{"compound": "rhombohedral SrZrAs2", "space_group": "#166", "system": "neutral vacant strontium site (Va_Sr), 28-atom supercell, referenced to the pure elements", "method": "PET-OMAD-S (machine-learned potential)", "formation energy [eV]": 4.0}
{"compound": "monoclinic AlNi", "space_group": "#12", "method": "vdW-DF-C09", "remark": "doubtful: it includes the strain energy of another functional's geometry", "energy of mixing from Al and Ni in the Fm-3m structure [meV/atom]": -456.6}
{"compound": "hexagonal Na3Cl2Br", "space_group": "#187", "system": "(11-20) surface, t_film = 8.0 Å", "method": "GGA-PBE", "surface energy [J/m2]": 0.2}
{"compound": "NiSbSe", "space_group": "P213", "system": "(001) surface, 12.1 Å film", "method": "MACE-MPA-0 (machine-learned potential)", "surface energy [J/m2]": 0.5}
{"compound": "rhombohedral ZnO (zinc monoxide)", "space_group": "#160", "system": "neutral vacant zinc site (Va_Zn), O-rich chemical potentials, 32 atoms per supercell, biaxial ε∥ = +1% in (111)", "method": "SevenNet-0 (machine-learned potential)", "formation energy [eV]": 2.5}
{"compound": "L11 NiCu", "method": "r²SCAN", "remark": "doubtful", "density of states within about 0.4 eV of the Fermi level [states/eV per atom]": 0.805, "spin polarisation near the Fermi level [%]": -39.81, "largest spin moment on one atom [μB]": 0.321}
{"compound": "tetragonal SnPb3O4", "space_group": "#107", "method": "rVV10", "volume [Å³/atom]": 20}
{"compound": "monoclinic Pb2Si3CGe4", "space_group": "#8", "method": "GGA-PBE", "density of states within about 0.4 eV of the Fermi level [states/eV per atom]": 0.306}
{"compound": "rhombohedral Zn2SnGeO6", "space_group": "#146", "method": "LDA", "elastic constant C13 [GPa]": 110.0, "elastic constant C33 [GPa]": 245.8, "elastic constant C44 [GPa]": 30.83, "Poisson's ratio (Hill average)": 0.366}
{"compound": "zeta′-Au5Sn", "system": "neutral vacant tin site (Va_Sn), periodic cell with 24 atoms", "method": "r²SCAN", "mean outward shift of the defect site's first shell of neighbours [Å]": -0.077, "largest shift of a host atom [Å]": 0.102}
{"compound": "Bi2O2S", "space_group": "I4/mmm", "system": "(100) surface, 5.7 Å film", "method": "PBE+D3(BJ)", "work function [eV]": 4.3}
{"compound": "monoclinic TaVF", "space_group": "#8", "method": "LDA", "shortest distance between two atoms [Å]": 2.031}
{"compound": "hexagonal ZrMoN2", "space_group": "#187", "system": "(11-20) surface, t_film = 7.5 Å", "method": "GGA-PBEsol", "work function [eV]": 3.8}
{"compound": "cubic SnSi3Ge4", "space_group": "#215", "system": "neutral tin antisite on the silicon site (Sn_Si), periodic cell with 32 atoms", "method": "GGA-PBEsol", "theoretical gap between filled and empty levels [eV]": 0.193, "theoretical widest gap near the Fermi level [eV]": 0.294}
{"compound": "monoclinic SnHgSe2", "space_group": "#8", "system": "two-dimensional (2D) nanosheet, 1L nanosheet", "method": "PBE+D3(BJ)", "mean distance to the nearest neighbour [Å]": 2.634, "height between the outermost atoms [Å]": 3.522, "lattice constant a [Å]": 3.970, "lattice constant b [Å]": 11.15}
{"compound": "hexagonal PdNi", "space_group": "#187", "system": "(11-20) surface, t_film = 8.0 Å", "method": "r²SCAN", "net magnetic moment [μB/atom]": 0.6}
{"compound": "α-cristobalite germanium(IV) oxide", "space_group": "#92", "system": "(001) surface, t_film = 7.3 Å", "expt.": "bulk GeO2 (rutile, P42/mnm): band gap = 4.68 eV", "method": "HSE06@PBE", "theoretical smallest direct gap [eV]": 3.719}
{"compound": "wurtzite magnesium telluride", "space_group": "#186", "system": "(11-20) surface, t_film = 9.2 Å", "expt.": "bulk MgTe (β, wurtzite, P63mc): band gap = 3.49 eV (direct)", "method": "HSE", "theoretical band gap [eV]": 3.5}
{"compound": "monoclinic Si5PC2", "space_group": "#8", "system": "near configuration", "method": "AM05", "density of states within about 0.4 eV of the Fermi level [states/eV per atom]": 0.204}
{"compound": "cubic NbC (columbium carbide)", "space_group": "#216", "system": "(110) surface, t_film = 6.8 Å", "method": "GGA-PBE", "density of states within about 0.2 eV of the Fermi level [states/eV per atom]": 0.327}
{"compound": "delafossite LaCuO2", "space_group": "#166", "system": "neutral vacant copper site (Va_Cu), 32-atom supercell, referenced to the pure elements", "method": "SevenNet-0 (machine-learned potential)", "formation energy [eV]": 1.1}
{"compound": "antifluorite dipotassium monosulfide", "system": "(111) surface, t_film = 17.2 Å", "method": "GGA-PBEsol", "remark": "doubtful: it includes the strain energy of another functional's geometry", "surface energy [J/m2]": 0.2}
{"compound": "orthorhombic RuB2 (ruthenium diboride)", "space_group": "#59", "system": "(100) surface, t_film = 8.6 Å", "method": "GGA-PBEsol", "surface energy [J/m2]": 2.9}
{"compound": "rhombohedral LiScTe2", "space_group": "#160", "system": "(11-20) surface, t_film = 6.9 Å", "method": "GGA-PBEsol", "ionization energy [eV]": 5.2}